Computed values

compound & space group & system & theory & remark & energy of formation [eV per atom] & experiment \\
\hline
Sn3ZnO4 & Cm & - & rev-vdW-DF2 & - & -1.28 & - \\
MgCaCl4 & - & two-dimensional crystal & PBE & - & -2.13 & - \\
tetragonal SrLaAlO4 & I4mm & - & PBE & - & -3.21 & - \\
tetragonal YLuIn2O6 & I-42m & - & MACE-MPA-0+D3(BJ) (machine-learned potential) & - & -2.46 & - \\
rhombohedral In2NSb & R3m & - & PET-OMat-S (machine-learned potential) & - & 0.15 & - \\
orthorhombic CoNiAl2 & Pmc21 & - & PBE & doubtful: it includes the strain energy of another functional's geometry & -0.45 & - \\
gamma2′-AuCd & - & - & PET-MAD-S 1.6 (machine-learned potential) & - & -0.21 & AuCd (phase not stated): formation enthalpy -9.28 kcal/mol (298.15 K) \\
M-type LuTaO4 & - & - & PBEsol & - & -3.31 & - \\
trigonal Al2InGaO6 & P-3m1 & - & SevenNet-l3i5 (machine-learned potential) & - & -2.32 & - \\
hexagonal InS & P63mc & - & PBE & doubtful: it includes the strain energy of another functional's geometry & -0.30 & InS (Pnnm): formation enthalpy -140.6 kJ/mol (298 K) \\
monoclinic HfZrO4 & P21/m & - & PBEsol & - & -3.51 & - \\
cubic InF3 & Fm-3m & - & PBEsol & - & -2.01 & InF3 (R-3c): formation enthalpy -1189.9 kJ/mol (298 K) \\
rhombohedral Sc2GaAlO6 & R3 & - & r²SCAN & - & -3.23 & - \\
rhombohedral Ga3B2As5 & R3m & - & PBEsol & - & -0.01 & - \\
monoclinic BiSbS3 & C2/m & - & LDA & doubtful: it includes the strain energy of another functional's geometry & -0.34 & - \\
LaPbAlNbO6 & P42/mmc & - & r²SCAN & - & -2.79 & - \\
cubic Er6Ni7Al16 & Fm-3m & - & PBE & - & -0.58 & - \\
tetragonal KMoO4 & I41/a & - & AM05 & - & -1.69 & - \\
trigonal VSiC2 & P3m1 & - & LDA & doubtful: it includes the strain energy of another functional's geometry & 0.05 & - \\
rhombohedral MnSiCl6 & R3 & - & rev-vdW-DF2 & - & -1.17 & - \\
rhombohedral CoFe & R-3m & initial symmetry R-3m & r²SCAN & doubtful: it includes the strain energy of another functional's geometry & 0.02 & - \\
orthorhombic Pb2Zn3S4Se & Imm2 & - & PBE & - & -0.58 & - \\
orthorhombic Ti2GeO6 & C222 & - & r²SCAN & doubtful & -2.73 & - \\
orthorhombic Pd5RuGe3 & Amm2 & - & WC & - & -0.41 & - \\